Calculated properties

C (No. 227), pair made of substitutional magnesium and substitutional tin, charge +1, spin 1/2, about Cs symmetry, nucleus: Sn with 6 C at 1.97 to 2.31 Å and 1 Mg at 2.26 Å, part of the defect, 1.99 Å from the atom with the most spin / hybrid DFT (HSE06) / net spin on the atom (in its Voronoi cell): 0.006 electrons / net s spin on the atom (in its PAW sphere): -0.016 electrons / net p spin on the atom (in its PAW sphere): -0.008 electrons / net d spin on the atom (in its PAW sphere): 0.079 electrons / net f spin on the atom (in its PAW sphere): 0.005 electrons
diamond cubic Si, pair made of substitutional platinum and substitutional sulfur, charge +1, spin 1/2, about C1 symmetry, nucleus: Si with 1 Pt at 2.33 Å and 3 Si at 2.34 to 2.41 Å, 2.33 Å from the atom with the most spin / DD-PBE0 on HSE06 geometries / net spin on the atom (in its Voronoi cell): 0.074 electrons
diamond-cubic Ge (No. 227), pair made of substitutional sulfur and oxygen in an interstitial position, at the measured lattice, charge +1, spin 1/2, about C1 symmetry, nucleus: Ge with 4 Ge at 2.44 to 2.45 Å, 6.11 Å from the atom with the most spin / r²SCAN on HSE06 geometries / net spin on the atom (in its Voronoi cell): 0.021 electrons
zinc-blende GaAs (F-43m), Ga on As's site next to Zn on Ga's site, charge 0, spin 1/2, about Cs symmetry, nucleus: Ga with 3 As at 2.42 to 2.47 Å and 1 Ga at 2.50 Å, 2.5 Å from the atom with the most spin, mean of 2 alike / DD-PBE0 on HSE06 geometries (remark: probably depends on the cell's size) / net spin on the atom (in its Voronoi cell): 0.108 electrons
wurtzite GaN (P63mc), Ca on Ga's site next to Si on Ga's site, charge +1, spin 1/2, about C1 symmetry, nucleus: Si with 4 N at 1.73 to 1.80 Å, part of the defect, 5.36 Å from the atom with the most spin / PBEsol on HSE06 geometries / net spin on the atom (in its Voronoi cell): 0.000 electrons
tetragonal SrTiO$_{3}$ (No. 140), titanium-site molybdenum, charge 0, spin 1, about C4h symmetry, nucleus: Ti with 6 O at 1.88 to 1.99 Å, 3.9 Å from the atom with the most spin, mean of 2 alike / hybrid DFT (HSE06) (remark: some of the distortion may be the host's own) / net spin on the atom (in its Voronoi cell): 0.062 electrons / net p spin on the atom (in its PAW sphere): 0.001 electrons / net d spin on the atom (in its PAW sphere): 0.062 electrons
monoclinic ZrO2 (P21/c), Hf on Zr's site next to Ta on Zr's site, charge 0, spin 1/2, about C1 symmetry, nucleus: Ta with 7 O at 2.01 to 2.24 Å, part of the defect and with the most spin / PBEsol on HSE06 geometries / net spin on the atom (in its Voronoi cell): 0.475 electrons
rutile GeO$_{2}$ (No. 136), germanium-site iron, charge -1, spin 5/2, about D2h symmetry, nucleus: Fe with 6 O at 1.96 to 1.99 Å, part of the defect and with the most spin / hybrid DFT (HSE06) / net spin on the atom (in its Voronoi cell): 4.308 electrons / net s spin on the atom (in its PAW sphere): 0.013 electrons / net p spin on the atom (in its PAW sphere): 0.017 electrons / net d spin on the atom (in its PAW sphere): 4.249 electrons
zinc-blende GaP, pair made of phosphorus-site nitrogen and a phosphorus vacancy, charge 0, spin 1/2, about C1 symmetry, nucleus: Ga with 1 N at 2.03 Å and 3 P at 2.38 to 2.40 Å, 3.39 Å from the atom with the most spin / r²SCAN on HSE06 geometries (remark: this charge is never the stable one) / net spin on the atom (in its Voronoi cell): 0.015 electrons
corundum (Al$_{2}$O$_{3}$), nickel in an interstitial position, charge +1, spin 1/2, about Ci symmetry, nucleus: Al with 6 O at 1.84 to 1.99 Å, 3.68 Å from the atom with the most spin, mean of 2 alike / r²SCAN on HSE06 geometries / net spin on the atom (in its Voronoi cell): 0.002 electrons
α-quartz SiO$_{2}$ (No. 154), pair made of silicon-site germanium and potassium in an interstitial position, charge 0, spin 1/2, about C1 symmetry, nucleus: Si with 4 O at 1.60 to 1.65 Å, 3.3 Å from the atom with the most spin / PBEsol on HSE06 geometries (remark: this charge is never the stable one) / net spin on the atom (in its Voronoi cell): 0.005 electrons
wurtzite AlN, pair made of aluminum-site calcium and aluminum-site calcium, charge +1, spin 3/2, about C1 symmetry, nucleus: Al with 4 N at 1.85 to 1.90 Å, 3.54 Å from the atom with the most spin / DD-PBE0 on HSE06 geometries (remark: the ground state is unsure) / net spin on the atom (in its Voronoi cell): -0.006 electrons
4H-SiC, pair made of silicon-site gallium and the carbon self-interstitial, 4H polytype, charge 0, spin 1/2, on the quasi-cubic site of Si, about Cs symmetry, nucleus: Si with 4 C at 1.79 to 1.86 Å, 1.79 Å from the atom with the most spin, mean of 2 alike / DD-PBE0 on HSE06 geometries / net spin on the atom (in its Voronoi cell): 0.051 electrons
zinc-blende InP (F-43m), O on P's site next to S on P's site, charge +1, spin 1/2, about Cs symmetry, nucleus: In with 1 O at 2.31 Å and 3 P at 2.56 to 2.58 Å, 3.73 Å from the atom with the most spin / r²SCAN on HSE06 geometries (remark: this charge is never the stable one) / net spin on the atom (in its Voronoi cell): 0.055 electrons
rutile TiO2 (P42/mnm), F on O's site next to Mg on Ti's site, charge 0, spin 1/2, about C1 symmetry, nucleus: F with 1 Mg at 2.01 Å and 2 Ti at 2.09 to 2.11 Å, part of the defect, 2.6 Å from the atom with the most spin / hybrid DFT (HSE06) (remark: this charge is never the stable one) / net spin on the atom (in its Voronoi cell): -0.001 electrons
o-HfO$_{2}$ (No. 29), hafnium-site lanthanum, charge +2, spin 3/2, about C1 symmetry, nucleus: Hf with 7 O at 2.01 to 2.21 Å, 2.19 Å from the atom with the most spin / DD-PBE0 on HSE06 geometries (remark: a lower, rearranged state exists; the ground state is unsure; the defect's images may have set the spin's place; the electron may be partly the host's own) / net spin on the atom (in its Voronoi cell): -0.023 electrons
hexagonal La$_{2}$O$_{3}$, lanthanum-site antimony, charge +1, spin 1/2, about C3v symmetry, nucleus: La with 7 O at 2.38 to 2.78 Å, 5.3 Å from the atom with the most spin, mean of 3 alike / PBEsol on HSE06 geometries (remark: this charge is never the stable one) / net spin on the atom (in its Voronoi cell): 0.001 electrons
cubic Y2O3 (Ia-3), Ge on Y's site next to interstitial O, charge +2, spin 1/2, on the Y site with 6 O at a mean 2.28 Å, about C1 symmetry, nucleus: Y with 6 O at 2.21 to 2.41 Å, 2.33 Å from the atom with the most spin / DD-PBE0 on HSE06 geometries / net spin on the atom (in its Voronoi cell): -0.006 electrons
rutile SnO$_{2}$, tin-site tungsten, charge +1, spin 1/2, about D2h symmetry, nucleus: W with 6 O at 1.95 to 1.99 Å, part of the defect and with the most spin / DD-PBE0 on HSE06 geometries (remark: sensitive to the k-mesh) / net spin on the atom (in its Voronoi cell): 0.754 electrons
ordered Hf$_{0.5}$Zr$_{0.5}$O$_{2}$ (No. 7), pair made of hafnium-site strontium and hafnium-site yttrium, polar orthorhombic phase, Hf and Zr in alternate (001) planes, charge 0, spin 1/2, about C1 symmetry, nucleus: Y with 8 O at 2.11 to 2.53 Å, part of the defect, 4.35 Å from the atom with the most spin / r²SCAN on HSE06 geometries (remark: a lower, rearranged state exists) / net spin on the atom (in its Voronoi cell): 0.001 electrons
Hf1 O4 Si1 (No. 141), pair made of silicon-site phosphorus and hafnium-site titanium, charge -2, spin 1/2, about C1 symmetry, nucleus: Ti with 7 O at 2.05 to 2.55 Å, part of the defect and with the most spin / PBEsol on HSE06 geometries / net spin on the atom (in its Voronoi cell): 0.896 electrons
ZrSiO4 (I41/amd), N on O's site next to a vacancy of O, charge +2, spin 1/2, about Cs symmetry, nucleus: Si with 3 O at 1.63 Å and 1 N at 1.77 Å, 1.77 Å from the atom with the most spin / hybrid DFT (HSE06) / net spin on the atom (in its Voronoi cell): 0.013 electrons / net s spin on the atom (in its PAW sphere): -0.004 electrons / net p spin on the atom (in its PAW sphere): -0.004 electrons / net d spin on the atom (in its PAW sphere): 0.007 electrons
h-BN (No. 194), pair made of boron-site aluminum and a nitrogen antisite on the boron site, at the measured lattice, charge +1, spin 1/2, about C1 symmetry, nucleus: Al with 4 N at 1.74 to 2.04 Å, part of the defect, 2.75 Å from the atom with the most spin / hybrid DFT (HSE06) / net spin on the atom (in its Voronoi cell): 0.014 electrons / net s spin on the atom (in its PAW sphere): 0.001 electrons / net p spin on the atom (in its PAW sphere): 0.003 electrons / net d spin on the atom (in its PAW sphere): 0.003 electrons
β-Ga$_{2}$O$_{3}$, gallium-site rhenium, charge +2, spin 1, on the Ga site with 6 O at a mean 2.00 Å, about C1 symmetry, nucleus: Re with 6 O at 1.88 to 2.05 Å, part of the defect and with the most spin / DD-PBE0 on HSE06 geometries / net spin on the atom (in its Voronoi cell): 1.510 electrons